| Compound | Symmetry | System | Theory | Computed E_gap [eV] | expt. |
|---|---|---|---|---|---|
| monoclinic InAl₅N₆ | P2/m | - | HSE06 | 4.77 | - |
| rhombohedral LuY₃O₆ | R3 | +2.4% (0001) biaxial strain | MS2 | 4.17 | - |
| monoclinic Ta₂LuY₅O₁₄ | C2/m | in the unit cell of LaY₅Ta₂O₁₄ | GGA-PBE | 3.48 | - |
| LuTaO4 | P-4m2 | at 6 GPa | PBE0@PBE | 5.21 | - |
| LaAgTi2O6 | P4/mmm | +3.6% biaxial strain in the (001) plane, other dimensions held | GGA-PBE | 1.68 | - |
| orthorhombic tritungsten carbide | Pnma | -0.8% (010) biaxial strain | r²SCAN | 0.00 | - |
| B1 cesium fluoride | - | at 1 GPa | HSE06@PBE | 7.52 | CsF (Fm-3m) at ambient pressure: band gap 10.0 eV |
| orthorhombic ordered W₀.₂₅Mo₀.₇₅Se₂ | Pmm2 | ε_biax = +1.5% in the (010) plane, all other strains zero | HSE06@PBE | 1.29 | - |
| alpha-sodium disulfide | - | at 2 GPa | HSE06@PBE | 1.83 | - |
| triclinic ordered Cd₀.₂₅Hg₀.₂₅Zn₀.₅S | P1 | P1-ordered, unlike-pair fraction 58% | HSE06@PBE | 2.03 | - |
| Ta2O5 | Pmmn | - | GLLB-SC | 4.56 | Ta2O5 (orthorhombic): band gap 4.1 eV |
| rhombohedral Be₂LiBO₃F₂ | R32 | - | AM05 | 6.39 | - |
| 4H-zinc sulphide | - | - | HSE06@PBE | 3.35 | band gap 3.85 eV (4H) |
| trigonal Pb₂K₂CS | P3m1 | - | r²SCAN | 0.00 | - |
| monoclinic SnCdO₂ | Pm | - | HSE06 | 1.12 | - |
| trigonal SnZrS₄ | P3m1 | - | HSE06@PBE | 1.85 | - |
| Sn2S3Se | - | sheet | MS2 | 1.48 | - |
| CuAu-ordered AlGaAs2 | P-4m2 | - | revPBE+D3(BJ) | 0.95 | - |
| hexagonal MoTiN₂ | P-6m2 | -1% (0001) biaxial strain | GGA-PBEsol | 0.00 | - |
| HfTiO4 | P-421m | - | GGA-PBE | 2.33 | HfTiO4 (orthorhombic, Pbcn): optical gap 3.42 eV (film, annealed, indirect allowed transition, XPS Hf:Ti 0.38:0.62, optical absorption) |
| tetragonal AlAgCoTi | P4mm | - | SCAN | 0.00 | - |
| orthorhombic ordered Ga₀.₁₂₅Al₀.₈₇₅N | Pmm2 | under uniaxial strain of +1.5% in the [001] direction | HSE06@PBE | 4.41 | - |
| hexagonal ordered GaSe₀.₅S₀.₅ | P6₃mc | under uniaxial strain of -1% in the [1-100] direction | HSE06@PBE | 1.91 | - |
| tetragonal ordered Hf₀.₅Zr₀.₅GeO₄ | I-4 | +1% (001) biaxial strain | HSE06@PBE | 5.78 | - |